First-principles data

Crystal  Space group  Case  Method  Remark  Result
Ag3Zn  Pm-3m  -  DFT-PBEsol  -  volume per atom 16.0 Å³ per atom
AgRb4I5  Immm  -  DFT-PBEsol  -  computed VBM–CBM gap 2.22 eV
Cu2MgSiSSe3  P1  P1 order with 50% unlike pairs  PBEsol+U  doubtful: it includes the strain energy of another functional's geometry  total energy minus that of the Cm configuration in which 67% of pairs are unlike 15.76 meV/atom
ZrMo2SnS8  P2/m  at 4 GPa  rev-vdW-DF2  -  D(E) averaged from about 0.4 eV below to about 0.4 eV above E_F 0.327 states/eV per atom
C28F14S2  P-1  -  DFT (LDA)  doubtful: it includes the strain energy of another functional's geometry  ΔE_f -0.53 eV per atom
Hg4ZnMgS2Se4  Cm  -  PET-OMat-S (machine-learned potential)  -  frequency of the lowest Γ-point optical mode (negative values denote imaginary frequencies) 22.94 cm-1
W3TaSe8  Pmm2  -1.6% biaxial strain in the (010) plane  rev-vdW-DF2  doubtful: the average over energy may be far from the value at the Fermi level itself, and can even change the other way  D(E) averaged from about 0.4 eV below to about 0.4 eV above E_F 0.329 states/eV per atom
orthorhombic CuSrO2  -  -2.4% uniaxial strain along [001]  DFT-r2SCAN  -  volume per atom 14.2 Å³ per atom